Ni1 P2 Ti2 (space group #194) by r2SCAN -> resistivity times mean free path along worst axis 35.9 ×10⁻¹⁶ Ω m²
In1 S5 Y7 (space group #63) by r2SCAN -> resistivity times mean free path along worst axis 41.7 ×10⁻¹⁶ Ω m²